{"compound": "Cr2Ta4O13", "space_group": "C2/m", "method": "DFT (PBE)", "net magnetic moment [μB/atom]": 0.32}
{"compound": "orthorhombic NaLiLu2O4", "space_group": "#51", "method": "DFT (r2SCAN)", "net magnetic moment [μB/atom]": 0.00}
{"compound": "trigonal NaAg3Te2", "space_group": "#164", "method": "HSEsol", "net magnetic moment [μB/atom]": 0.00}
{"compound": "cubic LaRuCdH6", "space_group": "#216", "method": "DFT (r2SCAN)", "remark": "the magnetic order is undecided", "net magnetic moment [μB/atom]": 0.07}
{"compound": "tetragonal NaMoH5", "space_group": "#129", "method": "DFT (PBE)", "net magnetic moment [μB/atom]": 0.00}
{"compound": "orthorhombic Rb2NiS2", "space_group": "#71", "method": "DFT (PBE)", "net magnetic moment [μB/atom]": 0.00}
{"compound": "monoclinic Rb2LuInBr6", "space_group": "#14", "method": "r2SCAN+rVV10", "net magnetic moment [μB/atom]": 0.00}
{"compound": "triclinic Rb5TlO4", "space_group": "#2", "method": "DFT (r2SCAN)", "net magnetic moment [μB/atom]": 0.00}
{"compound": "tetragonal ScPd4AuGe", "space_group": "#123", "method": "DFT (r2SCAN)", "net magnetic moment [μB/atom]": 0.00}
{"compound": "orthorhombic Ra2ThO4", "space_group": "#55", "method": "hybrid DFT (HSE06)", "net magnetic moment [μB/atom]": 0.00}
{"compound": "monoclinic CrWF6", "space_group": "#12", "method": "r2SCAN+U", "net magnetic moment [μB/atom]": 0.00}
{"compound": "monoclinic Rb2Mn3Se4", "space_group": "#8", "method": "DFT (r2SCAN)", "net magnetic moment [μB/atom]": 0.00}
{"compound": "monoclinic KNbCl6", "space_group": "#9", "method": "r2SCAN+rVV10", "net magnetic moment [μB/atom]": 0.00}
{"compound": "hexagonal Y2Pt3Ge", "space_group": "#194", "method": "DFT (r2SCAN)", "net magnetic moment [μB/atom]": 0.00}
{"compound": "hexagonal NbS", "space_group": "#186", "method": "DFT (PBE)", "net magnetic moment [μB/atom]": 0.00}
{"compound": "CsFeF4", "space_group": "I-42m", "method": "r2SCAN+U", "remark": "the magnetic order is undecided", "net magnetic moment [μB/atom]": 0.83}
{"compound": "hexagonal Ba2O(O2)", "space_group": "#187", "method": "DFT (r2SCAN)", "net magnetic moment [μB/atom]": 0.00}
{"compound": "hexagonal Pd5Tl", "space_group": "#189", "method": "DFT (r2SCAN)", "net magnetic moment [μB/atom]": 0.00}
{"compound": "monoclinic CdCrO3(SO4)", "space_group": "#4", "method": "DFT (r2SCAN)", "net magnetic moment [μB/atom]": 0.00}
{"compound": "tetragonal Hf3Ga9Ge2", "space_group": "#123", "method": "DFT (PBE)", "net magnetic moment [μB/atom]": 0.00}
{"compound": "hexagonal CsNbF6", "space_group": "#194", "method": "hybrid DFT (HSE06)", "net magnetic moment [μB/atom]": 0.00}
{"compound": "monoclinic Na2CuF4", "space_group": "#14", "method": "r2SCAN+rVV10", "net magnetic moment [μB/atom]": 0.14}
{"compound": "monoclinic Ca3Cu4Si2", "space_group": "#5", "method": "DFT (r2SCAN)", "net magnetic moment [μB/atom]": 0.00}
{"compound": "TlF", "space_group": "P213", "method": "r2SCAN+rVV10", "net magnetic moment [μB/atom]": 0.00}